DFT results

Crystal & Space group & Method & Result \\
\hline
Ni$_{2}$V$_{2}$O$_{7}$ (nickel pyrovanadate) & P2$_{1}$/c & r2SCAN+U & average Ni Bader charge 1.42 e; average V Bader charge 2.28 e; average O Bader charge -1.06 e \\
Ca$_{6}$Pt$_{5}$ & Immm & r2SCAN & average Ca Bader charge 1.35 e; average Pt Bader charge -1.62 e \\
KMgAuSe$_{2}$ & Cmme & r2SCAN+rVV10 & average K Bader charge 0.84 e; average Mg Bader charge 1.65 e; average Au Bader charge -0.20 e; average Se Bader charge -1.15 e \\
SrCuF$_{5}$ & C2/c & r2SCAN & average Sr Bader charge 1.75 e; average Cu Bader charge 1.78 e; average F Bader charge -0.71 e \\
La$_{3}$CBi & Pm-3m & r2SCAN+rVV10 & average La Bader charge 1.28 e; average C Bader charge -2.01 e; average Bi Bader charge -1.82 e \\
Ca$_{2}$NiFeN$_{2}$ & Pmmm & r2SCAN & average Ca Bader charge 1.43 e; average Ni Bader charge 0.07 e; average Fe Bader charge 0.29 e; average N Bader charge -1.61 e \\
Sr$_{3}$Pd$_{2}$Ga & Pnma & r2SCAN & average Sr Bader charge 1.27 e; average Pd Bader charge -1.67 e; average Ga Bader charge -0.46 e \\
TlSr$_{2}$TaO$_{6}$ & P2$_{1}$/c & r2SCAN & average Tl Bader charge 1.64 e; average Sr Bader charge 1.63 e; average Ta Bader charge 2.98 e; average O Bader charge -1.31 e \\
Li3PmTb2S6 & C2/m & r2SCAN & average Li Bader charge 0.91 e; average Pm Bader charge 1.94 e; average Tb Bader charge 1.94 e; average S Bader charge -1.43 e \\
Mg2HfPt & F-43m & r2SCAN & average Mg Bader charge 1.50 e; average Hf Bader charge 1.11 e; average Pt Bader charge -4.11 e \\
MgZrPd$_{4}$Zn$_{2}$ & P4/mmm & r2SCAN & average Mg Bader charge 1.60 e; average Zr Bader charge 1.73 e; average Pd Bader charge -0.95 e; average Zn Bader charge 0.24 e \\
La$_{6}$As$_{2}$PTe$_{3}$ & C2/m & r2SCAN+rVV10 & average La Bader charge 1.59 e; average As Bader charge -1.80 e; average P Bader charge -1.90 e; average Te Bader charge -1.35 e \\
CoC$_{4}$O$_{4}$·6H$_{2}$O & P2$_{1}$/c & r2SCAN+U+rVV10 & average Co Bader charge 1.47 e; average H Bader charge 0.64 e; average C Bader charge 0.86 e; average O Bader charge -1.26 e \\
Pb$_{2}$BiF$_{11}$ & Ibam & r2SCAN & average Pb Bader charge 2.57 e; average Bi Bader charge 2.40 e; average F Bader charge -0.69 e \\
Nb$_{3}$CuN & Cmcm & r2SCAN & average Nb Bader charge 0.99 e; average Cu Bader charge -1.19 e; average N Bader charge -1.79 e \\
C$_{9}$H$_{11}$Br$_{2}$NO$_{5}$ & P-1 & r2SCAN+rVV10 & average C Bader charge 0.32 e; average H Bader charge 0.12 e; average O Bader charge -0.90 e; average N Bader charge 0.50 e; average Br Bader charge -0.10 e \\